Simulation summary

| crystal | space group | system | functional | remark | result |
|---|---|---|---|---|---|
| NbMn8Ru3 | P3m1 | neutral Mn vacancy (site 1 of 4), 36-atom cell | SCAN+rVV10 | - | density of states within about 0.4 eV of the Fermi level 1.072 states/eV per atom |
| Ba2BiTaO6 | R-3 | Zn substituting for Bi, 1 in 4 | PBEsol | doubtful | substitution energy 0.24 eV |
| MnFe3Ni | #160 | (11-20) surface, 8.5 Å film | r2SCAN | doubtful | work function 3.98 eV |
| Tl2VCl3F3 | #42 | - | HSE06 | - | largest spin moment on one atom 0.973 μB |
| Pb4Sn2S3Se3 | #25 | Bi-for-Sn substitution (next to 4 S and 2 Se), 1 in 4 | HSE06 | - | calculated gap between filled and empty levels 0.000 eV |
| CuAlSnSe4 | #74 | Ni-for-Cu substitution, 1 in 4 | PBEsol | doubtful: the moment doesn't fit the electron count, so bands are partly filled on this k-mesh | net spin moment of the cell 1.111 μB; largest spin moment on one atom 0.663 μB |
| Mg2La3In4 | #12 | - | HSE06 | - | calculated band gap 0.00 eV |
| Si (elemental silicon) | #11 | (110) surface, 9.7 Å film, hydrogen-capped | r2SCAN | - | ionization energy 4.88 eV |
| Cs2Al2P2S | #12 | (010) surface, 4.0 Å film | PBEsol | - | surface energy 0.45 J/m2 |
| Ta8Rh | I4/mmm | (110) surface, 13.6 Å film | r2SCAN | - | density of states within about 0.2 eV of the Fermi level 0.902 states/eV per atom |
| PdNb2Te6 | - | free-standing 2D crystal | rev-vdW-DF2 | - | density of states within about 0.4 eV of the Fermi level 0.345 states/eV per atom |
| Fe2RuNi2Cu | #5 | - | PET-OMat-S (machine-learned potential) | - | transverse speed of sound in a polycrystal 2.825 km/s; elastic Debye temperature 412.9 K |